Calculated properties

Crystal & Space group & Functional & Density of states at the Fermi level [per eV per atom] \\
\hline
hexagonal RuTa$_{4}$S$_{8}$ & P6$_{3}$/mmc & r2SCAN & 0.20 \\
monoclinic Rh$_{3}$IrPt$_{4}$ & C2/m & r2SCAN & 1.51 \\